MgTiPtGa (space group F-43m) was studied in r²SCAN, where its reflectance at a wavelength of 450 nm equals 44 %, its reflectance at a wavelength of 550 nm equals 40 %, its reflectance at a wavelength of 633 nm equals 49 % and its reflectance at a wavelength of 650 nm equals 49 %. Within r²SCAN, La₄PtGa₃ (space group Pmm2) is found to have a reflectance at a wavelength of 450 nm of 50 %, a reflectance at a wavelength of 550 nm of 55 %, a reflectance at a wavelength of 633 nm of 56 % and a reflectance at a wavelength of 650 nm of 56 %. YPtCu (space group Cmcm) was studied in r²SCAN, where its reflectance at a wavelength of 450 nm equals 48 %, its reflectance at a wavelength of 550 nm equals 48 %, its reflectance at a wavelength of 633 nm equals 51 % and its reflectance at a wavelength of 650 nm equals 53 %. Within r²SCAN, TaNb₁₄Au (space group P4/mmm) is found to have a reflectance at a wavelength of 450 nm of 55 %, a reflectance at a wavelength of 550 nm of 66 %, a reflectance at a wavelength of 633 nm of 68 % and a reflectance at a wavelength of 650 nm of 68 %.